[PW91] graphite (C) (P63/mmc), -0.8% biaxial strain in the (0001) plane: calculated bandgap energy = 0.00 eV; vs expt.: unstrained C (graphite, P63/mmc): band gap = 0.0 eV (0 K)
[PBE+D3(BJ)] SnReS2Se2 (P3m1): heat of formation = -0.15 eV per atom
[HSE06@PBE] AlBN2 (Pmc21), +3% uniaxial strain along [100]: calculated min. direct gap = 5.795 eV
[rVV10] ordered Sn0.5Ge0.5O (#129), (001)-plane biaxial strain: -0.75%: lowest Γ-point phonon frequency excluding acoustic modes (imaginary reported as negative) = 33.33 cm-1
[DFT-PBEsol] PbSi3 (#42): calculated density = 4.743 g/cm3, average distance from each atom to its closest neighbor = 2.424 Å, lattice parameter along the a axis = 4.045 Å, b = 9.699 Å, unit cell dimension c = 10.41 Å, ⟨d⟩ from the Pb site to its 4 NNs = 2.654 Å
[DFT-PBE] GeSb2Se4, nanosheet (remark: doubtful): ionization potential = 4.83 eV
[DFT-PBEsol] ordered ReSe1.5S0.5, nanosheet, +0.75% in-plane biaxial strain: strain-induced change in total energy = 1.542 meV atom⁻¹, mean in-plane 2D stress (positive = tensile) = 1.259 N/m
[DFT (r2SCAN)] TiPtAl2 (#225): V/N = 14.9 Å³ per atom
[DFT-PBE] W3NbS8 (P-6m2): N(E) within ~0.4 eV of EF = 0.186 states/eV per atom
[DFT-PBEsol] PbGe3 (#115): N(E) within ~0.2 eV of EF = 0.115 states/eV per atom
[DFT-PBE] Cs2GeCl6 (Fm-3m), -0.75% biaxial strain in the (001) plane (remark: without LO-TO splitting): highest optical phonon frequency at Γ = 284 cm-1
[PBE+U] La5Os3FeO16 (#2): lattice parameter along the a axis = 5.697 Å, b = 5.697 Å, unit cell dimension c = 10.21 Å